formula  symmetry  system  theory  remark  surface energy [J/m2]
Li₂Co₃NbO₈(202̄1) slab  No. 186  no spin  r2SCAN+U  may be polar  1.46
Cu₂InAlSe₄(121) slab  No. 82  -  r2SCAN+rVV10  may be polar  0.71
Hf₂ZnSb₃(113) slab  No. 115  -  DFT-r2SCAN  -  1.01
Sc₂BiTe(011) slab  No. 57  -  DFT-r2SCAN  -  0.79